Calculated properties

- Y2PtN2 in I4/mmm: r²SCAN absorption of a small sphere in water (400 to 700 nm) 24 μm²/μm³, absorption of a small sphere in water (700 to 1350 nm) 5.0 μm²/μm³
- MgPd2Al in P4/mmm: r²SCAN absorption of a small sphere in water (400 to 700 nm) 37 μm²/μm³, absorption of a small sphere in water (700 to 1350 nm) 1.8 μm²/μm³
- BaMgPt2Sn in I-4m2: r²SCAN absorption of a small sphere in water (400 to 700 nm) 25 μm²/μm³, absorption of a small sphere in water (700 to 1350 nm) 6.8 μm²/μm³
- YCu8Al4 in I4/mmm: r²SCAN absorption of a small sphere in water (400 to 700 nm) 19 μm²/μm³, absorption of a small sphere in water (700 to 1350 nm) 3.7 μm²/μm³
- Ba2In4Ga3Ge in P-4m2: r²SCAN absorption of a small sphere in water (400 to 700 nm) 13 μm²/μm³, absorption of a small sphere in water (700 to 1350 nm) 4.4 μm²/μm³
- Sc3Rh2Sn in P4/mmm: r²SCAN absorption of a small sphere in water (400 to 700 nm) 16 μm²/μm³, absorption of a small sphere in water (700 to 1350 nm) 5.2 μm²/μm³
- hexagonal Laves phase NbFe2: r²SCAN absorption of a small sphere in water (400 to 700 nm) 11 μm²/μm³, absorption of a small sphere in water (700 to 1350 nm) 3.8 μm²/μm³
- Zr3SnS in Pnma: r²SCAN absorption of a small sphere in water (400 to 700 nm) 15 μm²/μm³, absorption of a small sphere in water (700 to 1350 nm) 5.0 μm²/μm³
- Pd9Cu2Sn in P4/mmm: r²SCAN absorption of a small sphere in water (400 to 700 nm) 18 μm²/μm³, absorption of a small sphere in water (700 to 1350 nm) 3.8 μm²/μm³
- SrAlGe3 in I4mm: r²SCAN absorption of a small sphere in water (400 to 700 nm) 11 μm²/μm³, absorption of a small sphere in water (700 to 1350 nm) 3.5 μm²/μm³
- BaZn6Ga12 in R-3m: r²SCAN absorption of a small sphere in water (400 to 700 nm) 6.8 μm²/μm³, absorption of a small sphere in water (700 to 1350 nm) 1.6 μm²/μm³
- antiperovskite Nd3AlC: r²SCAN absorption of a small sphere in water (400 to 700 nm) 15 μm²/μm³, absorption of a small sphere in water (700 to 1350 nm) 5.7 μm²/μm³
- MoNiB2 in P21/m: r²SCAN absorption of a small sphere in water (400 to 700 nm) 11 μm²/μm³, absorption of a small sphere in water (700 to 1350 nm) 4.0 μm²/μm³
- SrPd3O6 in Cmmm: r²SCAN absorption of a small sphere in water (400 to 700 nm) 15 μm²/μm³, absorption of a small sphere in water (700 to 1350 nm) 3.3 μm²/μm³
- Ag2Al in Cm: r²SCAN absorption of a small sphere in water (400 to 700 nm) 15 μm²/μm³, absorption of a small sphere in water (700 to 1350 nm) 3.8 μm²/μm³
- Ti5Zn3 in P4/mmm: r²SCAN absorption of a small sphere in water (400 to 700 nm) 15 μm²/μm³, absorption of a small sphere in water (700 to 1350 nm) 3.9 μm²/μm³
- CoPdAs in P4/nmm: r²SCAN absorption of a small sphere in water (400 to 700 nm) 15 μm²/μm³, absorption of a small sphere in water (700 to 1350 nm) 4.8 μm²/μm³
- Ba2Pt6GeSb in R-3m: r²SCAN absorption of a small sphere in water (400 to 700 nm) 17 μm²/μm³, absorption of a small sphere in water (700 to 1350 nm) 6.8 μm²/μm³
- Zr3NbSb in C2/m: r²SCAN absorption of a small sphere in water (400 to 700 nm) 13 μm²/μm³, absorption of a small sphere in water (700 to 1350 nm) 3.4 μm²/μm³
- HoCd2 in P6/mmm: r²SCAN absorption of a small sphere in water (400 to 700 nm) 22 μm²/μm³, absorption of a small sphere in water (700 to 1350 nm) 6.6 μm²/μm³
- BaLa2Te3 in Immm: r2SCAN+rVV10 absorption of a small sphere in water (400 to 700 nm) 9.7 μm²/μm³, absorption of a small sphere in water (700 to 1350 nm) 25 μm²/μm³
- Hf2PdCu3Al2 in P-4m2: r²SCAN absorption of a small sphere in water (400 to 700 nm) 17 μm²/μm³, absorption of a small sphere in water (700 to 1350 nm) 6.0 μm²/μm³
- Ir4Zn2InSn in P4/mmm: r²SCAN absorption of a small sphere in water (400 to 700 nm) 16 μm²/μm³, absorption of a small sphere in water (700 to 1350 nm) 6.1 μm²/μm³
- Sr3Ca2Pd2 in C2/m: r²SCAN absorption of a small sphere in water (400 to 700 nm) 46 μm²/μm³, absorption of a small sphere in water (700 to 1350 nm) 6.0 μm²/μm³